DFT results

Calculations on a CdZn2SSe2(100) slab (I-4m2) (film thickness 8.0 Å) with LDA yield a theoretical smallest direct gap of 1.706 eV.

Calculations on an In2GaP2Sb(100) slab (I-4m2) (film thickness 6.3 Å) with HSE06 yield a theoretical smallest direct gap of 0.902 eV.

Calculations on a CsSnSbBr6(11-20) slab (P312) (film thickness 7.4 Å) with HSE06 yield a theoretical smallest direct gap of 3.671 eV.

Calculations on a free-standing 2D crystal of Ca2CdI6 (P-31m) (N = 4 layers) with HSE06+D3 (remark: doubtful: the cell may not be fully relaxed) yield a theoretical smallest direct gap of 3.634 eV.

Calculations on a sheet of Ga2SeS (R3m) (2 layers) with r2SCAN+D3(BJ) yield a theoretical smallest direct gap of 2.313 eV.

Calculations on a K5H4F(100) slab (Immm) (film thickness 5.9 Å) with HSE06 yield a theoretical smallest direct gap of 3.502 eV.

With HSE06, we obtain for Cd5Se2Te3 (Imm2) a theoretical smallest direct gap of 1.305 eV.

Calculations on a K2NiF4-type Ca2SiO4(001) slab (film thickness 17.4 Å) with HISS yield a theoretical smallest direct gap of 5.225 eV.

Calculations on a free-standing 2D crystal of ZnBi2F12 (P-1) (1 monolayer) with GW (G0W0@r2SCAN) yield a theoretical smallest direct gap of 6.773 eV.

Calculations on CaSnO3 (Pnma) with N12 yield a theoretical smallest direct gap of 2.803 eV.

Calculations on a Ga2Al3AsSb4(010) slab (Cm) (film thickness 4.3 Å) with PBEsol yield a theoretical smallest direct gap of 1.376 eV.

Calculations on the (010) surface of Ba2AlSiP (P21/m) (17.3 Å film) with optB88-vdW yield a theoretical smallest direct gap of 0.356 eV.